Task: estimate the MACE-MPA-0 (machine-learned potential) result for MnCoNi2 (Pmmm) (-0.75% biaxial strain in the (001) plane).
Answer: energy relative to the unstrained structure 1.561 meV per atom and mean biaxial stress (tension positive) -2.919 GPa

Q: What does r2SCAN give for Sr6Pt2Au (P-31m) (-1.2% biaxial strain in the (0001) plane)?
A: The energy relative to the unstrained structure is 1.798 meV per atom and the mean biaxial stress (tension positive) is -0.604 GPa.

Q: What does PET-OMat-S (machine-learned potential) give for TaRhNi4 (F-43m) ((111) plane strained biaxially by +1%)?
A: The energy relative to the unstrained structure is 3.106 meV per atom and the mean biaxial stress (tension positive) is 3.996 GPa.

Task: estimate the r2SCAN result for Cu3Ag3In2 (R-3m) ((10-10) plane strained biaxially by -3%) (remark: doubtful).
Answer: energy relative to the unstrained structure 12.83 meV per atom

Q: What does r2SCAN give for B7N3P3As (Imm2) (+2.4% strain applied along the [001] axis)?
A: The energy relative to the unstrained structure is 6.766 meV per atom and the applied uniaxial stress (σ > 0 for tension) is 9.988 GPa.

Task: estimate the r2SCAN result for BaCaCdSb2 (Cmc2_1) (+3% strain applied along the [100] axis).
Answer: energy relative to the unstrained structure 5.910 meV per atom and applied uniaxial stress (σ > 0 for tension) 1.889 GPa

Task: estimate the rigid-ion Morse (force field) result for ilmenite-type zinc metagermanate (R-3) ((11-20) plane strained biaxially by -0.75%).
Answer: energy relative to the unstrained structure 1.290 meV per atom and mean biaxial stress (tension positive) -2.856 GPa

Q: What does PET-OMat-S (machine-learned potential) give for CoPt2Cu2 (P-3m1) (+2.4% axial strain along [0001] at fixed cross-section)?
A: The energy relative to the unstrained structure is 6.884 meV per atom and the applied uniaxial stress (σ > 0 for tension) is 6.613 GPa.

Q: What does r2SCAN give for Sc9Al3O2 (P-3m1) (-3.6% strain applied along the [11-20] axis)?
A: The energy relative to the unstrained structure is 11.65 meV per atom and the applied uniaxial stress (σ > 0 for tension) is -5.828 GPa.

Q: What does r2SCAN give for BaSi7P10 (P1) (+1.6% biaxial strain in (001), no Poisson relaxation)?
A: The energy relative to the unstrained structure is 4.918 meV per atom and the mean biaxial stress (tension positive) is 2.376 GPa.

Task: estimate the PBEsol result for In2Ga5P6Sb (R3m) (+2.25% biaxial strain in (0001), no Poisson relaxation).
Answer: energy relative to the unstrained structure 11.08 meV per atom and mean biaxial stress (tension positive) 3.463 GPa

Q: What does PBEsol give for PrSCl (P4/nmm) (sheared by +2.4% between the [110] and [001] axes) (remark: doubtful)?
A: The energy relative to the unstrained structure is 1.231 meV per atom.